DFT results

formula & theory & remark & E$_c$(second layer) - E$_c$(first layer) [eV] \\
\hline
K$_{0.5}$Ag$_{0.5}$Nb$_{0.75}$Sb$_{0.25}$O$_3$/PbZrO$_3$ heterojunction (substrate: PrScO$_3$(001)) & a dielectric-dependent hybrid+SOC & this method failed a lab check: barrier for electrons & 1.193 \\